First-principles data

Within r2SCAN, ScPb₂TaO₆ in P2₁/c, monoclinic (at 6 GPa) is found to have an enthalpy difference with respect to the Fm-3m structure of -23.38 meV/atom.